Calculated properties

r2SCAN+rVV10 predicts that WVS2Se2 (P-6m2) has an average DOS within approximately ±0.2 eV of the Fermi level of 0.058 states/eV per atom, a spin polarisation in the vicinity of the Fermi level of -42.06 % and a maximum local spin moment of 1.050 μ_B.

PET-OMAD-S (machine-learned potential) predicts that tetragonal CaLaSn6 (P4/mmm) (+2% biaxial strain in the (110) plane) has a strain energy Es of 5.549 meV/atom and a mean biaxial stress (tension positive) of 1.674 GPa.